Computed values

## MgScPtAu in F-43m, (110) surface, 11.5 Å film
DFT-HSE06 results
remark: doubtful: it includes the strain energy of another functional's geometry
E_surf: 1.17 J m-2

## Ag3Au in C2/m, (010) slab, 8.6 Å thick film
DFT-r2SCAN results
mean nearest-neighbour (NN) spacing: 2.822 angstrom
slab thickness between the outermost nuclei: 7.105 angstrom
shortest interatomic contact: 2.808 angstrom

## Cl6MnRh in C2, two-dimensional crystal, thickness 1 layer
rev-vdW-DF2 results
remark: doubtful: the gap is so narrow that the bands may be inverted
hole effective mass (harmonic mean over directions): 4.053 m_0

## AuBaSiZn2 in I4mm, Cd_Zn, 1/10 substitution
DFT-r2SCAN results
substitution energy E_sub: 0.08 eV

## IrTaTi2, film with its surfaces parallel to the (110) planes, ca. 9 Å thick, outermost iridium exchanged for rhodium
DFT-PBEsol results
mean nearest-neighbour (NN) spacing: 2.620 angstrom
thickness excluding van der Waals radii: 6.625 angstrom
nearest-neighbour separation between a substitutional atom and the host film: 2.531 angstrom

## Pt4SSe4Te3 in Pm, two-dimensional crystal, thickness 1 layer
HISS results
remark: doubtful
ionization potential (IP): 5.26 eV

## Ta6RhPt5 in Immm, (001) surface, 11.8 Å film
DFT-HSE06 results
WF: 4.47 eV

## Mg5SrZn2 in Immm, In_Mg (10-fold site), 1/15 substitution
DFT-r2SCAN results
lattice parameter a: 4.224 angstrom
unit cell dimension b: 8.320 angstrom
unit-cell parameter c: 10.78 angstrom
average of the 10 shortest interatomic distances from the doping site: 3.047 angstrom
relative variation of the volume per atom: -0.456 %

## AsBaPd in P-6m2, (11-20) slab, 10.8 Å thick film
TM results
N(E) within ~0.2 eV of EF: 0.784 states/eV per atom

## La2SeSn, film with its surfaces parallel to the (010) planes, film thickness ~12 Å, plane indexed on the ordered lattice, Y replacing the outermost La atoms
DFT-PBEsol results
mean nearest-neighbour (NN) spacing: 3.009 angstrom
thickness excluding van der Waals radii: 9.251 angstrom
nearest-neighbour separation between a substitutional atom and the host film: 3.022 angstrom

## C2CrTi in P63/mmc, Si_C, 1/16 substitution
DFT-PBEsol results
N(E) within ~0.4 eV of EF: 0.353 states/eV per atom

## manganese aluminum germanide in Pnma, neutral V_Al, vs. pure elements, 24 atoms/cell
DFT-r2SCAN results
remark: doubtful: the cells may be in different spin or electronic states, so their differences needn't come from the stated change
ΔEf: 2.11 eV

## Sr2NiH5 in I4mm, (100) surface, 10.3 Å film
DFT-HSE06 results
N(E) within ~0.2 eV of EF: 0.310 states/eV per atom

## LaO4Sc2 in Fd-3m, neutral O_i, periodic cell with 56 atoms
DFT-PBEsol results
remark: doubtful: this method may have relaxed the cell to another structure than the given one
N(E) within ~0.4 eV of EF: 0.296 states/eV per atom

## ScRh3B4 in P63/m, Mg substituting for Sc, 1 in 4
DFT-r2SCAN results
lattice parameter a: 7.681 angstrom
unit-cell parameter c: 3.279 angstrom
average of the 20 shortest interatomic distances from the doping site: 2.809 angstrom
relative variation of the volume per atom: -0.527 %

## RhPtNiAl3 in P4mm, neutral Al-on-Pt antisite, 24-atom cell, from the pure elements
OFR2 results
remark: doubtful: it includes the strain energy of another functional's geometry
ΔEf: 1.90 eV